DFT-r2SCAN predicts that InCo$_{2}$Sr$_{2}$ (Immm, no. 71) (FM state) has a net magnetic moment μ of 0.66 Bohr magnetons per atom.
DFT (LDA) predicts that InZnCo$_{2}$Ir$_{2}$Hf$_{2}$ (P-4m2, no. 115) (remark: doubtful: it relaxed to a cell whose proportions differ from the given one's by over 8%) has a net magnetic moment μ of 0.00 Bohr magnetons per atom.